DFT results

formula & space group & case & method & remark & result \\
\hline
La$_2$RuFeSi$_4$ & Amm2 & neutral Fe on the Si site (Fe$_{Si}$) (site 2 of 4), 32 atoms per supercell & r2SCAN meta-GGA & doubtful & density of electronic states g(E) within roughly 0.4 eV on either side of the Fermi level 0.531 states/eV per atom; spin polarisation in the vicinity of the Fermi level -5.22 %; net spin magnetic moment per cell 5.111 μ_B; maximum site-projected spin moment 2.658 μ_B \\
Sc$_2$Fe$_4$SiGeC$_2$ & Amm2 & - & rev-vdW-DF2 & - & computed bandgap energy 0.0 eV \\